When crystalline TaAlN2 on amorphous Al2O3 with 7 O/nm² between them is calculated with r²SCAN (remark: a learned potential made the glass), the work function of the parted electrode is 5.725 eV. We ran r2SCAN+rVV10 on CaF2(110) (Fm-3m) deposited on Rh(110) (Fm-3m) (remark: this method missed its lab check) and found that its static permittivity of the film's bulk crystal along the normal is 7.05 and its electronic permittivity of the film's bulk crystal along the normal is 2.20. When monolayer MoSi2N4 on ZrC(100) is calculated with r2SCAN+rVV10 with HSE06 band edges (remark: this method failed a lab check: a barrier's change between two contacts, against spectra), the electron barrier is 0.154 eV and the hole barrier is 2.223 eV. When Ni(100) (Fm-3m) deposited on GeAsSe(001) (Pnna) is calculated with r2SCAN+rVV10 (remark: this method failed a lab check: work of separation), the work of separation is 2.34 J/m². When an InP(110) (F-43m)/TeO3(11-20) (R-3c) junction is calculated with r2SCAN+rVV10 with HSE06 band edges, the valence offset (film less substrate) is 2.48 eV and the conduction offset (film less substrate) is 0.71 eV. We ran r2SCAN+rVV10 on PdHg(111) (P4/mmm) deposited on SnO(001) (P4/nmm) and found that its shortest distance across is 2.51 Å and its interface dipole is 0.77 eV. We ran r2SCAN+rVV10 with HSE06 band edges on a SrIn2O4(001) (Pnma)/Cs2HgO2(001) (I4/mmm) junction and found that its valence offset (film less substrate) is -0.74 eV and its conduction offset (film less substrate) is -0.66 eV. When P-4m2 AlInP2(112) [zincblende (110)] on P-4m2 InGaP2(100) [zincblende (110)], fit 4 is calculated with r2SCAN+rVV10 with dielectric-dependent hybrid r2SCAN band edges (remark: not checked against measurements), the valence offset (film less substrate) is -0.33 eV and the conduction offset (film less substrate) is 0.15 eV. When AlGaSb2(110) contacted by TiGa3 is calculated with r2SCAN with HSE06 band edges (remark: this method failed its lab check), the electron barrier is 0.40 eV and the hole barrier is 0.45 eV. When I-42d ZnGeP2(110) on I-42d CuGaSe2(110) is calculated with r2SCAN+rVV10, the work of separation is 1.57 J/m², the shortest distance across is 2.22 Å and the interface dipole is 0.14 eV. We ran a dielectric-dependent hybrid with spin–orbit coupling on the PbHf0.5Ti0.5O3–BaSnO3 heterointerface, coherently strained to (001)-oriented NdScO3 (remark: this method failed a lab check: barrier for electrons) and found that its electron barrier from the first layer into the second is -1.128 eV. When the ML WSSe (S side down)/ZrC(100) interface is calculated with r2SCAN+rVV10 with HSE06 band edges (remark: this method failed a lab check: a barrier's change between two contacts, against spectra), the electron barrier is 0.193 eV and the hole barrier is 1.737 eV. We ran r²SCAN on crystalline Ti3WC4 in contact with ZrO2, interfacial oxygen 4.5 nm⁻² (remark: a learned potential made the glass) and found that its work function of the parted electrode is 5.089 eV. We ran r2SCAN with hybrid band edges on a 4H-SiC channel with a Hf0.8Ba0.2O1.8 dielectric (remark: a learned potential made the glass) and found that its hole barrier is 2.195 eV. We ran r²SCAN on the Al0.25Ga0.75N/GaN(0001) heterostructure with an interfacial N atom replaced by Sb (0.71×10¹⁴/cm²) and found that its segregation energy (from the interior of GaN) is -0.03 eV, its segregation energy (from the interior of Al0.25Ga0.75N) is -0.41 eV and its shift of the band offsets (Al0.25Ga0.75N less GaN) is -0.07 eV. We ran r²SCAN on oxygen interstitial at the interface between type-A NiSi2(111) and Si(111) (1.95×10¹⁴/cm²) (remark: an idealized interface; this method failed its lab check) and found that its segregation energy (from the interior of Si) is 0.07 eV, its segregation energy (from the interior of NiSi2) is -1.45 eV, its partition energy (inside NiSi2 less inside Si) is 1.53 eV and its shift of the electron barrier (doped less clean) is 0.07 eV.